First-principles data

In₄CuAg (No. 97), uniaxial [001] strain of +2% by vdW-DF-C09 -> electronic DOS in a window of about ±0.2 eV centered on the Fermi energy 0.396 states/eV per atom, uniaxial stress (+ tensile, − compressive) 0.619 GPa